[r²SCAN with HSE06 band edges] Sr9Cu2Zn4O14 (C2/m), Li on Sr's site, site 4i at 0.19 0 0.07 (remark: further charges may be stable): full width at half maximum of the emission band at 300 K for electron capture at charge 0 = 0.55 eV
[r2SCAN] ScIr2Ga(111) surface (P4/mmm, tetragonal), ScIr2Ga termination above ScIr2Ga: work function Φ = 4.60 eV
[r2SCAN] Ca6GaN5 (P6_3/mcm, hexagonal), neutral vacant gallium site (Va_Ga), Ga-rich: formation energy before relaxation = 5.95 eV, change in total magnetic moment = 1 Bohr magnetons
[r²SCAN+rVV10] Sb3Se4 (R-3m, rhombohedral): E_exf per unit area = 19.9 meV/Å², exfoliation energy per atom = 43 meV/atom, monolayer density of states at the Fermi level = 0.45 per eV per atom, single-layer work function Φ = 4.62 eV, layer height h from lowest to highest nucleus = 9.77 Å